Task: estimate the DFT (r2SCAN) result for Be migration by the vacancy mechanism in Hf [P63/mmc] (on Hf's site, paired with a vacancy of Hf).
Answer: Be magnetic moment at the saddle point 0 μB, saddle-point relaxation volume -15.3 Å3 and d_min(Be-Hf) at the TS 2.64 angstrom

Q: What does DFT (r2SCAN) give for Be-for-Ti substitution in amorphous Ti42Si8N50 (site average) (remark: a learned potential made the glass)?
A: The magnetic moment on Be is 0 μB and the shortest Be–X distance (X = any atom) is 1.70 angstrom.

Task: estimate the DFT (r2SCAN) result for amorphous Ni55W45 with one added Be atom (seeded in the largest open-volume sites and relaxed, site-averaged) (remark: a learned potential made the glass).
Answer: magnetic moment of Be at the saddle point of the lowest-barrier hop 0 μB and NN distance of Be (saddle point, lowest-barrier hop) 2.04 angstrom

Task: estimate the DFT (r2SCAN) result for amorphous Ti47N33O20 with one added Be atom (seeded in the largest open-volume sites and relaxed, site-averaged) (remark: a learned potential made the glass).
Answer: magnetic moment of Be at the saddle point of the lowest-barrier hop 0 μB and NN distance of Be (saddle point, lowest-barrier hop) 1.60 angstrom

Task: estimate the DFT (r2SCAN) result for Be-for-Ta substitution in amorphous Ta4N5 (site average) (remark: a learned potential made the glass).
Answer: magnetic moment on Be 0 μB and shortest Be–X distance (X = any atom) 1.66 angstrom